First-principles data

## Ag, substitutional lead (PbAg), 1 in 27
MACE-MPA-0 (machine-learned potential) results
substitutional energy: 0.35 eV

## sudovikovite (PtSe2)
optB86b-vdW results
density of states N(E) averaged over approximately EF ± 0.4 eV: 0.257 states/eV per atom